* amorphous InGaZnO4 (cooled at 3 K/ps), H atom (neighbours In at 1.80 Å (which has 5 O), In at 2.16 Å (3 O); nearest O at 2.42 and 2.65 Å) at an O vacancy holding one H (charge -1; as H on metal; the missing O was bonded to 3 In; nearest metals In at 1.6 Å, In at 2.1 Å, In at 2.2 Å, Ga at 2.9 Å and Ga at 3.5 Å): HSE06 on r2SCAN geometries (remark: such values missed their lab check, which had only other elements; a learned potential made the glass; metals trap two of the electrons, and in HSE06 such forms are almost never as stable as charge +1) ²H quadrupole coupling constant C_Q 0.052 MHz, quadrupole asymmetry parameter η 0.26